| formula | case | theory | remark | shortest bond from adsorbate C to surface Ga [Å] | shortest bond from adsorbate C to surface O [Å] | largest change in C-O bond length on adsorption [Å] |
|---|---|---|---|---|---|---|
| CO adsorbed on the bare a-InGaZnO4 surface (a = amorphous) | coverage 0.86 × 10¹⁴ cm⁻², molecular state | r²SCAN+rVV10 | one small patch, and a learned potential made the glass; a bond of the surface opens | 2.03 | 1.34 | 0.071 |